First-principles data

Crystal, Symmetry, Case, Theory, Result
ordered Sr1.5Ca1.5Zn2, "Amm2, no. 38", -, DFT (r2SCAN), enthalpy of formation -0.16 eV atom⁻¹
Sr6TiRu2O12, "C2/m, no. 12", -, DFT (r2SCAN), shear modulus of elasticity 78.8 GPa; Young's modulus 199 GPa; Poisson's ratio σ 0.27; density 5.61 g/cm^3; inverse volume compressibility 142 GPa; universal anisotropy index A^U 0.20
Mn2Al3, "I4/mmm, no. 139", -, DFT (r2SCAN), maximum spin moment within an atomic sphere 3.07 μ_B
Ba4Ca3, "I4/mmm, no. 139", -, DFT (r2SCAN), electronic DOS at the Fermi energy 0.74 per eV per atom
CuPtIrS4, Imma, 193Ir Mössbauer spectrum, DFT (r2SCAN), Ir Mössbauer shift δ (w.r.t. Ir metal) -0.55 mm/s
ScHf5Zr2, "Fmm2, no. 42", -, DFT (r2SCAN), Sc 3d partial density of states at the Fermi level per eV per Sc atom 0.47; Hf 5d partial density of states at the Fermi level per eV per Hf atom 0.54; Zr 4d partial density of states at the Fermi level per eV per Zr atom 0.60
Sc3Rh5Si2, "P4/mbm, no. 127", -, DFT (r2SCAN), Sc 3d partial density of states at the Fermi level per eV per Sc atom 0.26; Rh 4d partial density of states at the Fermi level per eV per Rh atom 0.19; Si 3p partial density of states at the Fermi level per eV per Si atom 0.12
SrRhPtSn2, P4/nmm, -, DFT (r2SCAN), Fermi-level DOS including spin-orbit effects 0.41 per eV per atom
Cr2Te4O11, "P2_1/c, no. 14", -, r²SCAN+U, Cr spin moment magnitude (with SOC) 2.40 μ_B
C10H17NO5S, "P-1, no. 2", -, r²SCAN+rVV10, enthalpy of formation -0.36 eV atom⁻¹
PdAu2Zn7, "P3m1, no. 156", -, DFT (r2SCAN), width of the photon-energy range with hyperbolic dispersion 0.00 eV; mean interband ε″ (800–2500 nm) 53
ZrPdGa, "P-6m2, no. 187", -, DFT (r2SCAN), Ga 4p PDOS per atom integrated over occupied states 2.4; EF-referenced center of mass of the occupied Ga 4p partial DOS -2.64 eV
chenite Pb4Cu(SO4)2(OH)6, -, -, r²SCAN+U, enthalpy of formation -1.39 eV atom⁻¹
Sc3MoAl8, R3m, -, DFT (r2SCAN), ρ × λ (worst axis) 94.6 ×10⁻¹⁶ Ω m²
Ca3Pt3Ge, C2/m, -, DFT (r2SCAN), mean Bader charge on calcium atoms 1.39 e; mean Bader charge on platinum atoms -1.45 e; mean Bader charge on germanium atoms 0.18 e
Ni2RhGa, "I-4m2, no. 119", -, DFT (r2SCAN), Ni 3d partial density of states at the Fermi level per eV per Ni atom 0.77; Rh 4d partial density of states at the Fermi level per eV per Rh atom 0.59; Ga 4s partial density of states at the Fermi level per eV per Ga atom 0.039; Ga 4p partial density of states at the Fermi level per eV per Ga atom 0.18